First-principles data

Task: estimate the r²SCAN+rVV10 with HSE06 band edges result for Bi2TeO6(010) (Cmce) with a CuMnAs(001) (P4/nmm) overlayer (remark: this method failed a lab check: a barrier's change between two metals on one substrate).
Answer: electron barrier 0.46 eV and hole barrier 2.51 eV

Q: What does r²SCAN+rVV10 with HSE06 band edges give for ZnSe(111)A (F-43m) with a Ti2GaN(0001) (P63/mmc) overlayer (remark: this method failed a lab check: a barrier's change between two metals on one substrate)?
A: The electron barrier is 0.17 eV and the hole barrier is 2.17 eV.

Q: What does r²SCAN with HSE06 band edges give for the interface between RuAl and β-Ga2O3(010) (remark: this method failed its lab check)?
A: The electron barrier is 0.14 eV and the hole barrier is 4.05 eV.

Task: estimate the r²SCAN+rVV10 with HSE06 band edges result for a film of Pb(111) on HfGeO4(001).
Answer: electron barrier 1.33 eV